DFT results

crystal	case	method	remark	reaction energy to the separated products [eV]	ΔE_rxn to the adsorbed products, prior to product desorption [eV]	energy of desorption of the volatile reaction product [eV]
α-cristobalite SiO2(101) with a single-silanol density of 4.9 nm⁻²	reaction O-Zr(NEtMe)3* → O-Zr(NEtMe)(NMeCHMe)* + HNEtMe (hydrogen transfer between ligands; following O-H* + Zr(NEtMe)4 → O-Zr(NEtMe)3* + HNEtMe; the grafted Zr is bonded to one O and one OH of the surface), simulation box cross-sectional area: 1.63 nm2	r2SCAN+rVV10	not checked against measurements; other bonds change too	1.75	0.46	1.29